Computed values

Formula	Space group	Theory	Result
rhombohedral GdTaC$_2$	No. 166	r2SCAN	quadrupole coupling size (Ta) 589 MHz; highest NQR line (Ta) 126 MHz; field gradient Vzz (C) 0.08 ×10²¹ V/m²; field gradient's asymmetry (C) 0.00
trigonal MgGaIO$_6$	No. 163	r2SCAN	quadrupole coupling size (Ga) 10.9 MHz; highest NQR line (Ga) 5.44 MHz; field gradient Vzz (I) 1.80 ×10²¹ V/m²; field gradient's asymmetry (I) 0.00; quadrupole coupling size (I) 29.9 MHz; highest NQR line (I) 8.96 MHz
RaCuCmS3	Cmcm	HSE06	theoretical least direct gap 2.41 eV; theoretical band gap with spin-orbit coupling 2.14 eV
triclinic C$_9$H$_7$ClF$_3$NO$_4$S	No. 2	r2SCAN+rVV10	elastic constant (C45) 1.2 GPa; elastic constant (C46) -0.9 GPa; elastic constant (C56) 4.1 GPa
monoclinic RbK2SnSb3	Cm	r2SCAN+rVV10	field gradient Vzz (Rb) -3.19 ×10²¹ V/m²; field gradient's asymmetry (Rb) 0.32; quadrupole coupling size (Rb) 10.3 MHz; highest NQR line (Rb) 5.24 MHz; field gradient Vzz (Sn) -15.9 ×10²¹ V/m²; field gradient's asymmetry (Sn) 0.40
rhombohedral LaMgPd$_4$Al$_2$	No. 166	r2SCAN	nearest neighbours (Mg–Pd) 2.56 Å; nearest neighbours (Pd–Al) 2.60 Å; nearest neighbours (La–Pd) 3.12 Å
RbPm(SeO4)2	P-3	r2SCAN	electron effective mass 0.62 electron masses
monoclinic Na$_2$MgHf$_2$S$_6$	No. 12	r2SCAN	electrons per atom (filled shells, Hf 5d) 2.6; electrons per atom (filled shells, S 3p) 4.9; band centre from the valence band top (filled shells, S 3p) -2.08 eV